Calculated properties

AuHO2, freestanding sheet by PBE (remark: doubtful) => ionization potential 6.37 eV
Hf2CN (Pmmn) by optB88-vdW => volume 12.1 Å³/atom
cubic ScPt3 (Pm-3m, No. 221), at the lattice parameters of YPt3 by PBEsol => lowest optical phonon at the zone centre (negative if imaginary) 102.2 cm⁻¹
TaNb2N3 (Immm) by optB88-vdW => formation energy -1.23 eV/atom
β-NiH by WC => mean Fermi velocity 4.091 10⁵ m/s
cubic perovskite BaMoO3 (Pm-3m) by PET-OMat-S (machine-learned potential) => volume 14.2 Å³/atom
TiNbPt4Al2 (P4/mmm) by PET-OMat-S (machine-learned potential) => lowest optical phonon at the zone centre (negative if imaginary) 40.68 cm⁻¹
rhombohedral ordered Ge0.2Si0.8C (R3m, No. 160), 5 GPa by PBEsol => volume 10.7 Å³/atom